Calculated properties

With a collision-limit estimate on CCSD(T)//PBE0-D3(BJ), we obtain for the gas-phase reaction Ti(tBu)(OMe)3 → Ti(OMe)3 + tBu (remark: not checked against measurements) a maximum possible log10 k∞ at 200 °C, k∞ in s⁻¹ of -3.4, a maximum possible log10 k∞ at 300 °C, k∞ in s⁻¹ of 0.8 and a maximum possible log10 k∞ at 400 °C, k∞ in s⁻¹ of 3.8.

With harmonic transition-state theory on RPBE//rev-vdW-DF2, we obtain for the reaction Ir(EtCp)(chd)* + O* → Ir(EtCp)* + cyclo[CH(O)CHCH2CH2CHCH]* on Ir(211) precovered with 7.7 O per nm² (1.82 nm² cell, chd: 1,3-cyclohexadiene) (remark: an adsorbate's ring lies on the surface, and has nearly left its metal; the barrier may be too high, as the path starts above the reactants' lowest state; the path may rise further; only an estimate, as no saddle converged; may be too fast, as any rise to the separated fragments isn't counted; further bonds break past the saddle) a base-10 logarithm of the per-site forward rate constant in s⁻¹ at 200 °C and unit coverages of 10.2, a base-10 logarithm of the per-site forward rate constant in s⁻¹ at 300 °C and unit coverages of 11.3 and a base-10 logarithm of the per-site forward rate constant in s⁻¹ at 400 °C and unit coverages of 12.1.

Calculations on the aqueous cleavage of the Si-O bond of Si(CH2Cl)(CH3)2-OSiH3 (a cluster model of a silylated oxide or low-k film) by F⁻ (3 further explicit waters, etchant at 1 mol/L, associative path) with r2SCAN-D4/SMD//B3LYP-D4 (remark: this method missed its lab check) yield a complexation free energy at 25 °C (reactant complex minus separated reactants) of 32.6 kJ/mol, a ΔG of TS1 for Si-F bond formation at 25 °C with respect to the separate reactants of 80.4 kJ/mol, a Gibbs energy of the addition intermediate at 25 °C measured from the isolated reactants of 67.1 kJ/mol, a free energy of the second transition state (Si–O bond breaking) relative to the isolated reactants at 25 °C of 78.3 kJ/mol and a Gibbs free energy of the product complex relative to the separated reactants at 25 °C of 58.0 kJ/mol.

With rev-vdW-DF2//r2SCAN+rVV10, we obtain for the reaction Si* + 4 Hhfac(g) → Si vacancy holding 4 H + Si(hfac)4(g) at a top Si atom (originally bonded to 4 O) on amorphous SiO₂ containing 1.4 free OH per nm² (1.45 nm² cell) (remark: r2SCAN+rVV10 missed its lab check on which materials etch; a state may be metastable; another Si also takes a fifth neighbour, which the equation doesn't show; one patch of a glass that a learned potential made; the site is in a strained three-membered ring; the surface is metastable, as it has a lower form) an overall reaction energy, normalized per atom removed of -1.13 eV.

Calculations on P at the Si position neighboring P at the Si position in zircon-type HfSiO₄ (charge +1, spin 1/2, about C1 symmetry, nucleus: O with 1 P at 1.61 Å and 2 Hf at 2.23 to 2.28 Å, 1.61 Å from the atom with the most spin) with DFT-HSE06 (remark: this charge is never the stable one) yield a p-projected spin magnetization within the atom's PAW sphere of 0.014 electrons.

With r2SCAN-D4/SMD//B3LYP-D4, we obtain for the scission of the Si-N bond of Si(NHSiH₃)F₂-NHSiH₃ (a Si3N4 model cluster) by HF₂⁻ in aqueous solution (3 further explicit waters, etchant at 1 mol/L, an alternative to the lowest path found, associative path) (remark: this method missed its lab check; ωB97M-V's Si-N barriers are far below those from measured etch rates) an activation free energy at 25 °C (largest rise from the reactants or any earlier minimum) of 26.2 kJ/mol.

With harmonic transition-state theory on rev-vdW-DF2, we obtain for the reaction AlClI3* → AlClI2* + I* on Al/Cu-terminated θ-CuAl2(101) (remark: this method missed its lab check on barriers) a lg(k_fwd/s⁻¹) at 200 °C of 9.4, a lg(k_fwd/s⁻¹) at 300 °C of 10.0, a lg(k_fwd/s⁻¹) at 400 °C of 10.3 and a log10 k_b (s⁻¹ per site, unit coverages) at 300 °C of 2.4.

With DFT-r2SCAN, we obtain for Re (space group P6₃/mmc, hexagonal) (remark: not checked against measurements) an area-normalized bulk ballistic conductance G_bal/A along [0001] at 300 K of 1.51 ×10¹⁵ S/m².

With PBEsol on r2SCAN+rVV10 geometries, we obtain for an MFM capacitor at 0 V (ferroelectric: Pca21 Hf₀.₅Zr₀.₅O₂ (111), both electrodes: Pt (111)) (6 cation planes thick, ordered alloy, fcc Pt strained to fit the film, abrupt single-domain model, polarization counted from cubic fluorite, with Y in place of all the outermost cations and 1/2 O removed for each outermost cation at its top interface) (remark: not checked against measurements; an electrode reconstructed) a Φ_Bn(P↑) − Φ_Bn(P↓), averaged over both interfaces of -0.33 eV and a net energy change on reversing the polarization from down to up of 0.02 J m-2.

With DFT-HSE06, we obtain for Cl at the C position neighboring C on the Si site in 4H-SiC (on the hexagonal site of C and the quasi-cubic site of Si, net spin 0 μB at charge +1 and 1 μB at charge 0) (remark: the carrier changes its orbital on the way; depends on the cell's size; from an extrapolated curve; such barriers missed their lab check, and real ones can be far lower) a classical activation energy for electron capture at charge +1, from the CC diagram of 0.00 eV.

With rev-vdW-DF2, we obtain for adsorbed CHOH on chd-precovered (1.2 nm⁻²) Ru(101̄5) (1.69 nm² cell, chd: 1,3-cyclohexadiene) (remark: this method missed its lab check on clean surfaces) a formation energy relative to CH₄(g), H₂O(g) and H₂(g) of 0.81 eV.

Calculations on the gas-phase ion-pair formation e⁻ + NbPhF4 → NbF4⁻ + Ph⁺ + e⁻ with ωB97M-V//ωB97X-D3(BJ) (remark: not checked against measurements; far from the other functionals) yield a thermochemical reaction threshold ΔE(0 K) of 9.19 eV.

Calculations on Cu at the coincidence interface of Ir(111) with Al-terminated α-Al2O3(0001) (one solute atom per 0.77 nm², matched at 3:1 surface cells, rotated by 30°, Al2O3 strained by -1.1% and -1.1%) with DFT-PBEsol (remark: not checked against measurements; an idealized interface, with no sites tried inside the Al2O3; the cell's two interfaces act on each other across the thin layer) yield a min E_seg vs. substitutional solute in bulk Ir (E_seg < 0: segregation favored) of -0.37 eV.

With r2SCAN ΔSCF on r2SCAN+rVV10 geometries, we obtain for an O atom (bonded to W; accepting an H bond from O) of intact adsorbed WOCl4 on hydroxylated α-Al₂O₃(0001) surface with 15.3 bridging OH groups per nm² (coverage 0.73 per nm²) (remark: its lab check passed, but had no case like this; a bond of the surface opens) an O 1s core-level shift excluding final-state screening, relative to the same line of the substrate of 2.61 eV.

Calculations on a Ga atom (bonded to 5 O; 3.69 Å from the defect) at interstitial H (charge +1; as a hydroxyl; nearest metals Zn at 2.5 Å, Ga at 2.6 Å, In at 2.6 Å, In at 2.7 Å and In at 2.7 Å) in amorphous indium gallium zinc oxide with an atomic ratio of In:Ga:Zn = 2:3:1 with HSE06 on r2SCAN geometries (remark: such values missed their lab check; a learned potential made the glass) yield a NQCC C_Q for Ga-71 of -14.5 MHz.

Calculations on the gas-phase dissociative ionization e⁻ + Zr(NMe2)3(O2CH) → Zr(NMe2)2(O2CH) + NMe2⁺ (rearranged) + 2 e⁻ with ωB97M-V//ωB97X-D3(BJ) (remark: not checked against measurements) yield a thermochemical reaction threshold ΔE(0 K) of 9.53 eV.

With r2SCAN ΔSCF on r2SCAN+rVV10 geometries, we obtain for a C atom (in C8H25N4Ti; bonded to 3 H and N; one of 8 alike) of reacted Ti(NMe2)4 (turned into C8H25N4Ti (with H from the slab, on O)) on β-Si₃N₄(0001) surface with 6.0 OH and 6.0 NH groups per nm² (coverage 0.67 per nm²) (remark: its lab check passed, but had no case like this; the surface is metastable, as it has a lower form; other products may be lower) a C 1s binding energy (referenced to the vacuum level of the adsorbate-free surface, calibrated to one measured line) of 290.76 eV.

With DFT-r2SCAN, we obtain for an added Ga atom in TiC (space group Fm-3m) (having taken the site of one C, which it pushed off) a Ga Bader charge of -0.28 e, a Ga magnetic moment of 0 μB, a relaxation volume of 18.7 Å^3, a closest Ga-C contact of 2.01 angstrom and a closest Ga-Ti contact of 2.36 angstrom.

Calculations on a single Cl-for-O substitution in an amorphous InGaZnO₄ model obtained by cooling at 270 K ps⁻¹ (at an O site originally bonded to Ga at 1.90 Å, Ga at 2.04 Å, In at 2.12 Å, In at 2.30 Å) with HSE06 (relaxed in HSE06) (remark: a learned potential made the glass; not checked against measurements; one site in one model; includes a lasting rearrangement of the glass) yield a Fermi level, counted upwards from the conduction band minimum, at which the ion takes two electrons and parts into a neutral O vacancy and a distant ion (charge +1) of 0.26 eV.

Calculations on the band of the skeletal bend at CH bonded to two C and three Mo (the 5th highest in wavenumber of 5 such; one mode per cell) at the reacting site after the step Pt(MeCp)Me3 → Pt(MeCp)Me2* + Me* on bare Mo(110) (1.1 nm² cell) with r2SCAN+rVV10 (remark: other bonds also changed, which the equation doesn't show; the product may have lower forms) yield a contribution of the assigned motion to the band of 17 %.

With r2SCAN+rVV10, we obtain for Rh(111) slab, initially bare, with N surface coverage of 5.4 atoms per square nanometre (0.75 nm² cell) (remark: r2SCAN+rVV10's magnetism here may be an artefact) an average Bader charge, before surface modification, on surface Rh atoms that receive 1 added N of -0.05 e, a mean Bader charge of surface Rh bonded to 1 added N, after modification of 0.21 e, an initial mean bond distance to back-bonded Rh neighbours, intact bonds, for surface Rh that takes up 1 added N of 2.668 angstrom and an average length of the unbroken Rh–Rh back bonds after surface modification, for surface Rh atoms with 1 added N attached of 2.692 angstrom.

With DD-PBE0 on HSE06 geometries, we obtain for Sc at the Zr position neighboring Ge at the Zr position in monoclinic ZrO₂ (space group P2₁/c, monoclinic) (charge 0, spin 1/2, about C1 symmetry, nucleus: Zr with 7 O at 2.04 to 2.32 Å, 3.68 Å from the atom with the most spin) (remark: a lower, rearranged state exists; the isotropic part lacks core polarization) a Zr-91 spin-dipolar hyperfine constant A_dip (A∥ = A_iso + 2A_dip) of -1.13 MHz.

With BEEF-vdW on rev-vdW-DF2 geometries, we obtain for an ordered monolayer of the carboxylic acid C19H38O2 (R-COOH → RCOO* + ½ H2, R = octadecyl) on bare CoSi2(111), ending in a Si-Co-Si trilayer (4.1 molecules per nm², 2 per cell) (remark: not checked against measurements) an energy change per molecule on reaction of the gas with the uncoated surface (negative if energy is released) of -2.11 eV and a WF of the uncoated surface of 5.37 eV.

With RPBE-D3//r2SCAN+rVV10, we obtain for O2 adsorbed on Ge(110), with one H on each top Ge atom (coverage 0.74 per nm², reacted: split into OH (with H from the surface, on Ge) and O (on Ge), 1 O-O bond opened) (remark: not checked against measurements; other products may be lower) a reaction energy for chemisorption from the gas, with reaction at the surface (negative = exothermic) of -2.86 eV.